Compound  Case  Functional  Remark  Base-10 logarithm of the reaction probability per incident gas molecule at 300 °C, if not blocked by the layer
reaction Ru(PhEt)(chd)* → Ru(cyclo[CH2CHCHCHCHCH])(PhEt)* + H* on Ru(0001) precovered with 7.5 CO per nm²  1.59 nm² cell, PhEt: ethylbenzene, chd: 1,3-cyclohexadiene  harmonic transition-state theory on r2SCAN+rVV10//rev-vdW-DF2  the same calculation in rev-vdW-DF2 missed its lab check on clean surfaces' barriers; any barrier to entering the layer is left out; may be too fast, as any rise to the separated fragments isn't counted  0.0
the reaction HCOOH* → COOH* + H* on Ir(211) precovered with 1.6 (Cp) per nm²  1.82 nm² cell  harmonic transition-state theory on rev-vdW-DF2  this method missed its lab check on clean surfaces' barriers; any barrier to entering the layer is left out  0.0
conversion of surface-bound (CH$_{3}$)$_{3}$CNH$_{2}$ to surface-bound CH$_{3}$C(CH$_{2}$)(CH$_{3}$)NH$_{2}$ and one H adatom on Mo(110) with acac preadsorbed at an areal density of 2.3 nm⁻²  1.75 nm² cell, acac: acetylacetonate  harmonic transition-state theory on optB88-vdW//rev-vdW-DF2  the same calculation in rev-vdW-DF2 missed its lab check on clean surfaces' barriers; the layer has a lower arrangement that the search missed; any barrier to entering the layer is left out; may be too fast, as any rise to the separated fragments isn't counted  -3.1